Calculated properties

r2SCAN with HSE06 band edges predicts that V_Mo in α-dibismuth trimolybdenum dodecaoxide (on the 4e position, fractional coordinates 0.26, 0.13, 0.8) has an unpaired electron number in the q = -6 state of 0.00.

r2SCAN predicts that a (100)-oriented surface of CoBe5 (F-43m, No. 216) (outermost layer half a layer of Be, subsurface 2 Be) has an isotropic part of the surface stress tensor (positive for tension) of -0.4 N/m.

r2SCAN+U predicts that a (001)-oriented surface of double perovskite Sr2MnMoO6 (P21/c, No. 14) (outermost layer 2 O, subsurface MnMo, from the bulk band edges) has a valence band maximum below the vacuum level of 5.2 eV.

r2SCAN+rVV10 with HSE06 band edges predicts that O_Sb in Ga4GeSb2Te (I-42m, No. 121) (optimal growth conditions for forming the defect) has a formation energy (E_F = E_g/2) of 2.30 eV.

r2SCAN predicts that a (011)-oriented surface of orthorhombic platinum monosilicide (Pnma, No. 62) (outermost layer Si, subsurface Pt) has a shift of the outer Si atoms toward the vacuum, relative to the slab midplane of -0.09 Å.

r2SCAN gives a (010)-oriented surface of BaZr2F11 (Ibam, No. 72) (outermost layer F, subsurface 2 F) a surface energy γ of 0.3 J m⁻².

r2SCAN+rVV10 with HSE06 band edges gives Se_i in ScSbSe3 (R3m, No. 160) (optimal growth conditions for forming the defect) (remark: further charges may be stable) a formation energy (E_F = E_g/2) of 1.18 eV.

r2SCAN+rVV10 with HSE06 band edges gives Mg_i in Ba2MgAs2 (Cmc21, No. 36) (remark: further charges may be stable) a (2+/0) level relative to the valence band maximum of 1.16 eV and a (2+/0) level's depth below the conduction band minimum of 0.30 eV.

r2SCAN+rVV10 with HSE06 band edges gives P_S in Cs2Ba3Cu2Sb2S10 (C2/m, No. 12) (8j site at (0.06, 0.14, 0.74)) an unpaired electron number in the q = +1 state of 0.00, an unpaired electron number in the q = 0 state of 1, an unpaired electron number in the q = -1 state of 0.00, an unpaired electron number in the q = -2 state of 1 and an unpaired electron number in the q = -3 state of 0.00.

r2SCAN predicts that the calcium–strontium anti-site defect pair in SrCaSi (Pnma, No. 62) (charge: 0) has a formation energy of a close antisite pair of 0.39 eV.

r2SCAN gives a (110)-oriented surface of Sr2PdO3 (Immm, No. 71) (outermost layer Sr2PdO2, subsurface O) a WF of 3.2 eV.

HSE06 gives the O_i-Si_N associate in β-trisilicon tetranitride (P63/m, No. 176) (remark: Si_N–O_i can rearrange into a lower defect) a binding energy (neutral pair from neutral constituents, isolated defects minus complex) of 4.14 eV.